Computed values

Task: estimate the PBEsol result for the band of the Si-O stretch of O bonded to Hf and Si (mixed with the Si-O stretch of OH bonded to Si; motion of the slab's own bonds; one mode per cell) at the reacting site before the step O-H* + O-Hf(C5H5)(NMe2)2* → (O)2Hf(C5H5)(NMe2)* + HNMe2 (earlier: HfCp(NMe2)3 binds at O-H and loses NMe2 as HNMe2) on amorphous SiO2 with a surface OH density of 4.1 nm⁻² (simulation cell of 1.5 nm²) (remark: one small patch, and a learned potential made the glass).
Answer: average length of the stretching bonds 1.626 angstrom

Q: What does CCSD(T)//ωB97X-D3(BJ) give for the gas-phase ion-pair formation e⁻ + Si(OSiH3) → Si⁺ + SiH3O⁻ + e⁻ (remark: not checked against measurements)?
A: The thermochemical onset at 0 K is 10.08 eV.

Q: What does HSE06 ΔSCF on r2SCAN geometries give for a Ga atom (with a share of the trapped electrons; neighbours O at 1.86, 1.88 and 2.01 Å; nearest metal In at 2.70 Å; 1.6 Å from the defect) at an O vacancy (charge 0; the missing O was bonded to 1 In and 2 Ga; nearest metals Ga at 1.6 Å, In at 1.6 Å, Ga at 2.7 Å, Ga at 3.0 Å and In at 3.2 Å) in amorphous oxide of In and Ga in the atomic ratio 1:1 (remark: not checked against measurements; a learned potential made the glass)?
A: The ΔEB(Ga 2p) with respect to the pristine-film Ga average is -1.11 eV.

Task: estimate the r2SCAN+rVV10 result for the reaction H* + H* → H2(g) (recombinative desorption) at the two atoms of one dimer (Si-H and Si-H) on H-covered Si(001)-2×1, with one C atom just under the site (2.36 nm² cell) (remark: not checked against measurements).
Answer: net reaction energy to the desorbed, separated products 2.26 eV, ΔE(ads. products), pre-desorption reaction energy 2.20 eV and desorption energy of the gas-phase product 0.06 eV

Q: What does r2SCAN+rVV10 give for the reaction H* + H* → H2(g) (recombinative desorption) at two bonded surface atoms (Ga-H and As-H) on otherwise clean GaAs(111)A-2×2 (surface supercell of 1.66 nm²)?
A: The transition-state interatomic distance of the H–H bond made in the reaction is 1.24 angstrom, the transition-state interatomic distance of the Ga–H bond broken in the reaction is 1.67 angstrom, the transition-state interatomic distance of the As–H bond broken in the reaction is 1.76 angstrom and the lower bound on the imaginary vibrational wavenumber of the transition state is 1028 cm-1.

Task: estimate the harmonic transition-state theory on RPBE//rev-vdW-DF2 result for the reaction CCHCH2CCCHCHC* → CCHCHCCCH2CC* + H* on Ir(211).
Answer: 200 °C forward rate constant, log10(k/s⁻¹) 11.4, 300 °C forward rate constant, log10(k/s⁻¹) 11.9, 400 °C forward rate constant, log10(k/s⁻¹) 12.3 and log10 of the backward rate constant in site⁻¹ s⁻¹ at 300 °C and unit coverages 5.2

Q: What does r2SCAN+rVV10 give for wurtzite Al0.67Sc0.33N in which Mg replaces 12.5% of the cations and 4.17% of the N sites are left vacant for charge compensation (0 GPa, Al26Sc16Mg6N46 quasirandom supercell, single configuration)?
A: The ε11^S (static, ⊥ c) is 9.80 and the static k value along c at fixed strain is 14.88.

Q: What does LDA give for w-Al0.75Sc0.25N with 8.33% As on the anion sublattice (zero stress, single Al36Sc12N44As4 SQS, monodomain state) (remark: the same calculation in r2SCAN+rVV10 missed its lab check)?
A: The piezoelectric strain constant d33 is 16.8 pm/V, the piezoelectric strain constant d31 is -5.7 pm/V, the piezoelectric strain constant d15 is -2.7 pm/V and the effective piezoelectric coefficient d33,f of a clamped film along c is 11.04 pm/V.

Task: estimate the r2SCAN+rVV10 result for the reaction O-H* + O-Hf(C5H5)(NMe2)2* → (O)2Hf(C5H5)(NMe2)* + HNMe2 (later ligand exchange; following O-H* + HfCp(NMe2)3 → O-Hf(C5H5)(NMe2)2* + HNMe2; the grafted Hf is bonded to two O of the surface) on hydroxylated monoclinic-phase ZrO2 (-111), bridging OH site density 4.5 per nm² (surface supercell of 1.33 nm²).
Answer: Bader charge of reacting O (TS) -1.30 e, Bader charge of reacting H (TS) 0.58 e, Bader charge of reacting Hf (TS) 2.47 e and Bader charge of reacting N (TS) -1.22 e

Q: What does PBE0-D3(BJ)//ωB97X-D3(BJ) give for gaseous SeH(iPr) (name: hydrido(isopropyl)selenium) (remark: not checked against measurements; the ion is at best metastable)?
A: The adiabatic EA (anion relaxes to weakly associated fragments) is -0.19 eV.

Q: What does optB88-vdW//rev-vdW-DF2 give for the reaction Al(N(CH3)2)3* → Al(N(CH3)2)2* + N(CH3)2* on Al-terminated Al3Ti(110) (remark: this method puts whole depositions too far uphill)?
A: The ΔrE for separately adsorbed species is -0.38 eV.

Q: What does LDA give for wurtzite AlN with Be on 12.5% of the cation sites and Si on 12.5% of the cation sites (stress-free, one quasi-random Al36Be6Si6N48 cell, single domain) (remark: the same calculation in r2SCAN+rVV10 missed its lab check)?
A: The piezoelectric strain constant d33 is 5.4 pm/V, the piezoelectric strain constant d31 is -2.2 pm/V, the piezoelectric strain constant d15 is -2.7 pm/V and the effective piezoelectric coefficient d33,f of a clamped film along c is 4.04 pm/V.